First-principles data

[HSE06 (partly with r2SCAN force constants) + T-matrix and Boltzmann transport] alpha-Al2O3 (R-3c), C on Al's site, neutral, 1 unpaired electron, C relaxed off the site, 1e20 defects/cm³ (remark: the same calculation in r2SCAN missed its lab check; leaves out scattering by the defect's spin or reorientation): mean phonon-defect scattering rate from the mass change alone (2 THz) = 0.022 ns⁻¹, mean phonon-defect scattering rate from the mass change alone (3 THz) = 0.11 ns⁻¹, mean phonon-defect scattering rate from the mass change alone (4 THz) = 0.37 ns⁻¹, mean phonon-defect scattering rate from the mass change alone (6 THz) = 2.2 ns⁻¹, mean phonon-defect scattering rate from the mass change alone (8 THz) = 11 ns⁻¹, mean phonon-defect scattering rate from the mass change alone (12 THz) = 18 ns⁻¹